Calculated properties

| formula | space group | system | theory | remark | result |
|---|---|---|---|---|---|
| H-terminated Si(110) (apart from the reaction site) | - | band of the antisymmetric deformation of SiH3 bonded to Si (2 modes per cell) at the reacting site after the step SiH4(g) → SiH3* + H* (at two bonded surface atoms (bare Si and bare Si)), 1.3 nm² cell | r2SCAN+rVV10 | the product may have lower forms | intensity-weighted harmonic frequency ΣI_iω_i/ΣI_i 936 1/cm; vibrational wavenumber in the harmonic approximation with hydrogen exchanged for deuterium 671 1/cm |
| gaseous RuF2 | - | name: ruthenium difluoride | ωB97X-D3(BJ) | - | harmonic frequency 1 of 4 (lowest to highest) 126 1/cm; harmonic frequency 2 of 4 (lowest to highest) 129 1/cm; harmonic frequency 3 of 4 (lowest to highest) 605 1/cm; harmonic frequency 4 of 4 (lowest to highest) 670 1/cm |
| amorphous SiO2 surface with 4.1 OH groups per nm² | - | band of the antisymmetric C-H stretch of CH2 bonded to C and Si (mixed with the antisymmetric C-H stretch of CH2 bonded to two C; one mode per cell) at the reacting site after the step O-H* + Si(nPr)(OMe)3 → O-Si(nPr)(OMe)2* + MeOH, 1.5 nm² cell | r2SCAN+rVV10 | such values missed their lab check in r2SCAN+rVV10; one small patch, and a learned potential made the glass; the product may have lower forms | harmonic normal-mode frequency 3028 1/cm; Morse estimate of the anharmonic vibrational wave number 2898 1/cm; vibrational wavenumber in the harmonic approximation with hydrogen exchanged for deuterium 2241 1/cm |
| β-Si3N4(0001) with 6.0 NH2 and 6.0 NH per nm² | - | band of the antisymmetric C-H stretch of CH3 bonded to N (the 2nd highest in wavenumber of 3 such; one mode per cell) at the reacting site after the step N-H* + HfCp(NMe2)3 → N-Hf(C5H5)(NMe2)2* + HNMe2, 1.5 nm² cell | DFT (PBEsol) | such values missed their lab check in r2SCAN+rVV10; the product may have lower forms | harmonic normal-mode frequency 2988 1/cm |
| 4H-SiC(0001) with 1 ML of H atop the surface Si atoms | - | band of the skeletal bend at Mo bonded to Cl, two O and Si (mixed with the Mo-Cl stretch of Cl bonded to Mo; one mode per cell) at the reacting site after the step Si-H* + MoO2Cl2 → Si-MoO2Cl* + HCl, 1.0 nm² cell | r2SCAN+rVV10 | the product may have lower forms | harmonic normal-mode frequency 345 1/cm; vibrational wavenumber in the harmonic approximation with hydrogen exchanged for deuterium 344 1/cm |
| monoclinic HfZrO4 | Pc | complex formed by a magnesium atom occupying a hafnium lattice site and a carbon atom occupying an oxygen lattice site, polar orthorhombic phase, Hf and Zr in alternate (001) planes, charge +2, at a 3-fold site of O, C1 symmetry, local vibrational mode: the 3rd highest of 3 | PBEsol at r2SCAN's lattice | its lab check passed, but had no case like this; may lie within the host's longitudinal optical band | mode frequency (harmonic) 783 1/cm |
| ZnTe | F-43m | N on Te's site next to interstitial H, charge 0, C3v symmetry, local vibrational mode: the 2nd highest of 5, a bend or wag of H across its bond to N, 2-fold degenerate | r2SCAN meta-GGA | - | mode frequency (harmonic) 857 1/cm; harmonic frequency calculated in the 64-atom host supercell with one k-point 866 1/cm; harmonic LVM frequency ω after D-for-H substitution at the defect 643 1/cm; harmonic vibrational frequency with the defect's ¹⁴N replaced by ¹⁵N 855 1/cm |
| BN | F-43m | C on B's site next to interstitial H, charge +1, C3v symmetry, local vibrational mode: the only one, mainly a stretch of N-H | r2SCAN meta-GGA | rough, as the stretch pulls hard on its neighbours | mode frequency (harmonic) 2668 1/cm; harmonic frequency calculated in the 96-atom host supercell with one k-point 2735 1/cm; harmonic LVM frequency ω after D-for-H substitution at the defect 1940 1/cm; harmonic vibrational frequency with one ¹⁴N atom 1.05 Å from the defect's H replaced by ¹⁵N 2665 1/cm |